{"formula": "PdPtS₂ (palladium platinum sulfide)", "sg": "Pmmm", "xc": "PBEsol", "bulk modulus [GPa]": 129}